Simulation summary

The reaction [C2F3O2]* + MoO2Cl2 → Cl* + [C2F3O2]MoO2Cl* at a full inhibitor layer of CF3COOH (bound by CF3COOH + OH* → C2O2F3* + H2O; 3.6 per nm²), less one molecule per cell, on amorphous Al₂O₃ with 7.2 OH/nm² (1.11 nm² surface unit cell) was studied in r2SCAN+rVV10 (remark: not checked against measurements; in the adsorbed product the ligand only bridges to the surface; one patch of a glass that a learned potential made; the slab has a lower form), where its adsorbed-product state energy with respect to the isolated reactants equals 0.25 eV. Within r2SCAN ΔSCF, the C_O-Vac_O associate in hafnium zirconate (HfZrO₄) (Pc) (polar orthorhombic phase, Hf and Zr in alternate (001) planes, charge -2, on the O site with 2 Hf at 2.13 to 2.25 Å and 2 Zr at 2.13 to 2.26 Å and the O site with 2 Hf at 2.12 to 2.24 Å and 2 Zr at 2.15 to 2.26 Å, atom: O with 1 Hf at 2.10 Å and 2 Zr at 2.12 Å, 2.9 Å from the defect) (remark: such values missed their lab check) is found to have an O 1s binding energy shift with respect to the corresponding site in the pristine bulk of -0.55 eV, a ΔEB(O 1s) relative to the perfect-crystal O site average of -0.77 eV, an O 1s initial-state CLS vs. the equivalent site in defect-free bulk of -0.48 eV and a screening contribution to the O 1s binding-energy shift with respect to the corresponding site in the pristine crystal of -0.07 eV. O at an interstitial site in amorphous In-Ga-Zn oxide (In:Ga:Zn = 2:3:1 at. ratio) (at a site where it rests at charge 0 as a peroxide ion, with O bonded to Ga at 2.06 Å, Ga at 2.24 Å, In at 2.28 Å, and O bonded to In at 2.19 Å, In at 2.45 Å) was studied in DFT-r2SCAN (remark: a learned potential made the glass; not checked against measurements, and a related check on crystals missed; one site in one model), where its (0/2-) transition level above the valence band equals 1.11 eV. Within DFT-r2SCAN, an interstitial O2 molecule in amorphous In-Ga-Zn oxide (In:Ga:Zn = 4:1:1) (at a site beside a void where it rests at charge 0 as a triplet O2 molecule, with O bonded to no metal, and O bonded to In at 2.48 Å, Fermi level at the conduction band minimum, against O2 gas) (remark: a learned potential made the glass; not checked against measurements, and a related check on crystals missed; without dispersion; one site in one model; includes a lasting rearrangement of the glass) is found to have a defect formation energy, q = -1 of 0.63 eV and a defect formation energy, q = -2 of 0.61 eV. An O atom (in C2H5O; bonded to C, and to Ir of the surface) of reacted Si(OEt)4 (split into C6H15O3Si (on Ir and O) and C2H5O (on Ir)) on (111) surface of iridium with 25% of its fcc hollows occupied by oxygen in a 2×2 superstructure (areal coverage of 0.98 per square nanometer) was studied in r2SCAN on r2SCAN+rVV10 geometries (remark: other products may be lower), where its O Bader charge (ground state) equals -0.98 e, its final-state partial charge on O from Bader analysis, including the charge of the core hole equals -0.68 e and its core-hole-induced increase in the adsorbate's Bader electron count (overestimates CT) equals 0.64. Within CCSD(T)//ωB97X-D3(BJ), the gas-phase reaction e + RuH₂Cl₂ → RuHCl₂ + H⁺ + 2e (remark: not checked against measurements) is found to have a thermochemical onset at 0 K of 16.06 eV. Within ωB97X-D3(BJ), gaseous ZrCl4(SMe2) (name: tetrachloro(dimethyl sulfide)zirconium) is found to have a distance from the zirconium centre to a ligand chlorine atom of 2.338 Å, a d(Zr–S) of 2.751 Å, a smallest Cl–Zr–Cl valence angle of 99 deg, a widest Cl–Zr–Cl angle of 121 deg, a smallest ∠(Cl–Zr–S) of 79 deg and a widest Cl–Zr–S angle of 176 deg. Within RPBE//r2SCAN+rVV10, the etch step (*Si)2(*SiH)Si(OH) + HF(g) + H2O(g) → (*Si)2SiF(OH) + *SiH2 + H2O(g) (HF breaking the Si-Si dimer bond, with H2O as the proton's relay) on Si(100)-(2×1) with one OH and one H on each dimer, all OH on the same side of the dimer row (surface unit cell of 1.18 nm²) (remark: not checked against measurements) is found to have a ΔEco-ads of the two molecules prior to reaction (negative means binding) of -0.63 eV and an overall reaction energy, separated reactants to separated products of -0.83 eV. dissociative electron attachment to gas-phase HSCH₂CH₂SH yielding H⁻ and HSCH₂CH₂S (parent molecule: 1,2-ethanedithiol) was studied in PBE0-D3(BJ)//ωB97X-D3(BJ) (remark: not checked against measurements), where its thermochemical onset at 0 K equals 2.98 eV. a regular O atom near the interface of amorphous Al2O3 on amorphous InGa3Zn2O8 (1.6 Å into the amorphous InGa3Zn2O8 from interface 2, total charge +1, reaction: O-H → H on another O, sought towards the channel's middle) was studied in DFT-r2SCAN (remark: one path at one site in one model; not checked against measurements), where its Ea (forward) equals 0.59 eV. Within r2SCAN+rVV10, the reaction Ru(dmbd)(CO)3 → Ru(dmbd)(CO)3* (between the inhibitors; Ru(dmbd)(CO)3 = tricarbonyl(2,3-dimethylbutadiene)ruthenium) at a full inhibitor layer of (dimethylamino)trimethylsilane (bound by SiMe3(NMe2) → SiC5H14N* + ½ H2; 1.9 per nm²) on clean Ru(0001) surface (1.57 nm² surface unit cell) (remark: not checked against measurements; the inhibitors move aside, over an unknown barrier) is found to have an adsorbed-product state energy with respect to the isolated reactants of -2.93 eV. Within DFT-HSE06, O vacancy close to the GaN(0001)/Al₂O₃ interface (1.1 Å from the N-face GaN (0001̄) interface (interface 2) into the amorphous Al₂O₃, bonded to 3 Al) (remark: one site in one model; one charge is only metastable; the glass itself may hold the carrier; the defect moves or rebonds away from this site; not converged with the cell's size; this method missed its lab check) is found to have an optical (vertical) defect level for charge -2 → -1, referenced to the valence band edge of GaN of 3.45 eV, a lattice relaxation energy following the vertical -2 → -1 transition of 0.66 eV and a configuration coordinate displacement ΔQ for the -1/-2 transition of 2.5 amu^½ Å.